Calculated properties

crystal & symmetry & system & theory & remark & magnetic moment [μB per atom] & expt. \\
\hline
IrNiCu & P3m1, No. 156 & keeping the CoNiCu lattice & MVS & - & 0.42 & - \\
Mn$_{2}$Mo & I4/mmm, No. 139 & - & PBEsol & - & 0.77 & - \\
Y$_{6}$Co$_{4}$NiPd & I4/mmm, No. 139 & - & HSE06 & - & 0.19 & - \\
Cd$_{3}$Mn$_{3}$Se$_{4}$Te$_{2}$ & P3m1, No. 156 & - & PBEsol & not the ground state & 1.24 & - \\
TiFeNiAl & F$\bar{4}$3m, No. 216 & ε$_{biax}$ = +4.5% in the (001) plane, all other strains zero & r²SCAN & doubtful & 0.25 & - \\
NiCu & Pm$\bar{3}$m, No. 221 & - & LDA & - & 0.09 & - \\
Cu$_{2}$MnSiSe$_{4}$ & I$\bar{4}$2m, No. 121 & (001) plane strained biaxially by +0.8% & r²SCAN & - & 0.62 & - \\
D03 Fe$_{3}$Ga & Fm$\bar{3}$m, No. 225 & under 2 GPa pressure & rMS-RPBEl & - & 1.72 & - \\
TiV2O4 & Imma & - & HSE06 & - & 0.00 & - \\
full-Heusler TiCo$_{2}$Ge & - & - & PBEsol & - & 0.50 & saturation moment per atom 0.5 μB (low temperature compared to Tc, SQUID magnetometry) \\
CaRuNiO$_{6}$ & P312, No. 149 & - & SCAN+rVV10 & - & 0.22 & - \\
FePdPt$_{2}$ & P4/mmm, No. 123 & -1.5% axial strain in the [110] direction & PBEsol & - & 1.06 & - \\